Computed values

r²SCAN ΔSCF on r²SCAN+rVV10 geometries predicts that a surface Zn atom (bonded to 3 O, and to N of the adsorbate; 1.1 Å below the adsorbate-free surface's top heavy atom) beside the adsorbed product of the step O-H* + Sn(iPr)(NMe2)3 → O-Sn(iPr)(NMe2)2* + HNMe2 on hydroxylated (0001) surface of wurtzite ZnO with 5.6 bridging OH groups per nm² (surface concentration Γ = 0.92 nm⁻²) (remark: its lab check passed, but had no case like this; the slab has an unscreened polarization field; the slab's own field lowers the top's lines by roughly 0.2 eV against the substrate's; the product may have lower forms) has a core-level Zn 2p3/2 binding-energy shift (relative to the substrate's own line) of 0.09 eV and an initial-state part of the Zn 2p3/2 shift (relative to the substrate's own line) of 0.03 eV.